formula & symmetry & system & theory & remark & result \\
\hline
PtSiY$_{2}$ (001) & P2$_{1}$/m, monoclinic & film thickness 7.3 Å & hybrid DFT (HSE06) & doubtful & electronic density of states near the Fermi level (within about 0.2 eV) 0.193 states/eV per atom \\
LaSbO$_{4}$ (lanthanum orthoantimonate) & C2/c, monoclinic & (001) surface, film thickness 6.1 Å & DFT (r2SCAN) & - & E$_{vac}$ − E$_{VBM}$ 5.81 eV \\
Pd$_{5}$Ti$_{2}$ (001) & C2/c, monoclinic & film thickness 7.1 Å & DFT (PBEsol) & - & electronic density of states near the Fermi level (within about 0.2 eV) 0.748 states/eV per atom \\
AlF$_{2}$H$_{4}$Lu & I4/mmm, tetragonal & - & WC & - & calculated electronic band gap 2.55 eV \\
InPtZn & - & film, in (110) orientation,, about 11 Å thick, with aluminum in place of the outermost indium & DFT (r2SCAN) & doubtful: the k-mesh, or the interpolation on it, may be too coarse & work function φ 4.39 eV \\
InPRb & C2/m, monoclinic & - & hybrid DFT (HSE06) & - & electron effective mass 0.33 m0 \\
CaPtAl & Pnma & (100) surface, 14.2 Å film & DFT (r2SCAN) & - & electronic density of states near the Fermi level (within about 0.2 eV) 0.557 states/eV per atom \\
AgCu$_{2}$Se$_{4}$Sn & I$\bar{4}$2m, tetragonal & - & DFT (r2SCAN) & - & unit-cell parameter a 5.792 Å; lattice parameter c 11.39 Å \\
TaMoS3Se & Cm & Cl substituting for S (site 1 of 3), 1 in 18 & HSE06+D3(BJ) & doubtful: it includes the strain energy of another functional's geometry & energy of substitution -0.37 eV \\
O$_{6}$PbSc$_{2}$Zr & R3, rhombohedral & neutral vacancy on the Sc sublattice ($\mathrm{V_{Sc}}$) (site 2 of 2), 70-atom host supercell, chemical potentials taken from the elemental phases & r2SCAN+rVV10 & doubtful: it includes the strain energy of another functional's geometry & formation energy E$_{f}$ 10.81 eV \\
Cd2Zn3S3Se2 & Imm2 & (100) surface, 6.0 Å film & WC & - & CBM depth below vacuum 3.63 eV \\
CuInSe$_{3}$Sr (010) & P2$_{1}$/m, monoclinic & film thickness 8.1 Å & r2SCAN+D3(BJ)-ATM & - & CBM depth below vacuum 3.53 eV \\
HgO$_{2}$Sr & R$\bar{3}$m, rhombohedral & - & hybrid DFT (HSE06) & - & calculated maximum bandgap in the neighbourhood of the Fermi energy 3.834 eV; calculated occupied-unoccupied gap 3.834 eV \\
AsNSr$_{2}$Zn & P2$_{1}$/m, monoclinic & - & PET-OMAD-S (machine-learned potential) & - & Voigt–Reuss–Hill shear modulus 33.80 GPa; Hill-averaged Young's modulus 83.64 GPa; Hill-averaged Poisson ratio 0.237; polycrystalline longitudinal sound velocity 4.445 km/s; v$_{t}$ (polycrystal) 2.609 km/s; Θ$_{D}$ (elastic) 307.1 K \\
CrLaOSe$_{2}$ & C2/m, monoclinic & - & DFT (r2SCAN) & - & volume per atom 19.2 Å^3/atom \\
Mo$_{5}$Nb$_{2}$Ta (100) & I4/mmm, tetragonal & film thickness 6.7 Å & hybrid DFT (HSE06) & - & calculated electronic band gap 0.00 eV \\